First-principles data

Formula	Symmetry	Case	Functional	Remark	Result
Ba4SrZn5	P4/mmm	-	MS1	-	electronic density of states near the Fermi level (within about 0.2 eV) 0.805 states/eV per atom
FeSeS	P213	(001) surface, 8.3 Å film	HSE12	-	calculated Eg (direct) 3.127 eV
Ga6Al2P7Sb	P1, no. 1	neutral missing P atom (site 5 of 7), 32-atom simulation cell	PBEsol	doubtful	M_tot per cell 0.176 μB; max. atomic spin moment ms 0.027 μB
Y3LaO6 (yttrium lanthanum oxide)	R-3, no. 148	-	PBEsol	-	electron effective mass m* 0.47 m_0
NbWSe3Te	P3m1, no. 156	Sb dopant on a Te site (site 2 of 2), 1 out of 6	LDA	doubtful: it includes the strain energy of another functional's geometry	energy of substitution 1.11 eV
Y2Rh5As2 (yttrium rhodium arsenide)	P4/mmm, no. 123	Ag dopant on a Rh site (14-fold site), 1 out of 20	HSE06	-	electronic density of states near the Fermi level (within about 0.4 eV) 0.302 states/eV per atom
La2SbSe	-	slab model of the (11-20) surface, ~9 Å thick ({110} of the parent cubic lattice)	HSE06	-	calculated band gap 0.00 eV
intermetallic IrPt3	Pm-3m, no. 221	neutral H at an interstitial site, 32-atom simulation cell	HSE06	-	electronic density of states near the Fermi level (within about 0.4 eV) 0.987 states/eV per atom